{"formula": "AgAuPSbSr2", "sg": "Cm, #8", "xc": "HSE06 hybrid DFT", "mixing enthalpy with respect to P-6m2 Sr2Ag2PSb and P-6m2 Sr2Au2PSb [meV atom⁻¹]": 3.649}